First-principles data

W-Al compound WAl [#227] by r2SCAN meta-GGA -> L* value 80, redness (a*) 3, b* value 12, C* (CIELAB color) 13
Pd2InSi [Pmmn] by r2SCAN meta-GGA -> L* value 79, redness (a*) -1, b* value -1, C* (CIELAB color) 2
1T-RhTe2 [#164] by r²SCAN+rVV10 -> L* value 79, redness (a*) -1, b* value -1, C* (CIELAB color) 1
CaCuP2 (calcium copper phosphide) [#63] by r2SCAN meta-GGA -> L* value 73, redness (a*) 5, b* value 8, C* (CIELAB color) 10
Sr-Zn-In compound Sr2Zn7In [#115] by r2SCAN meta-GGA -> L* value 87, redness (a*) -8, b* value 11, C* (CIELAB color) 13
Ca-La-Co compound Ca2La2Co [#123] by r2SCAN meta-GGA -> L* value 79, redness (a*) 1, b* value 2, C* (CIELAB color) 2
Ba2RhPd3Ge4 [P-4m2] by r2SCAN meta-GGA -> L* value 79, redness (a*) -2, b* value 13, C* (CIELAB color) 14
Ta5V [Cmcm] by r2SCAN meta-GGA -> L* value 82, redness (a*) -1, b* value -1, C* (CIELAB color) 1
LaTiPO [#129] by r2SCAN meta-GGA -> L* value 52, redness (a*) 3, b* value -10, C* (CIELAB color) 10
InHfS2 (indium hafnium sulfide) [#160] by r2SCAN meta-GGA -> L* value 53, redness (a*) 33, b* value -23, C* (CIELAB color) 40
Ti4ZnC3 (titanium zinc carbide) [#194] by r2SCAN meta-GGA -> L* value 73, redness (a*) 0.00, b* value -3, C* (CIELAB color) 3
LaPd2Sb (lanthanum palladium antimonide) [#166] by r2SCAN meta-GGA -> L* value 66, redness (a*) 13, b* value 4, C* (CIELAB color) 14